First-principles data

With r²SCAN+rVV10, we obtain for a freestanding rutile-type TiO₂ (P42/mnm) nanosheet with (001) faces and a thickness of 9 cation layers (no adsorbates) (remark: not checked against measurements) a surface stress component parallel to the 4.58 Å lattice vector (positive = tensile) of 1.28 N/m, a diagonal component of the surface stress tensor perpendicular to the 4.58 Å lattice vector (tension taken as positive) of 1.28 N/m and a surface shear stress magnitude along the 4.58 Å cell vector of 3.54 N/m.